DFT results

BiCd2VO6 in Cmc21 by r2SCAN+rVV10 → net spin moment 0.00 μB/atom
cubic rubidium borohydride in F-43m, No. 216 by DFT (r2SCAN) → net spin moment 0.00 μB/atom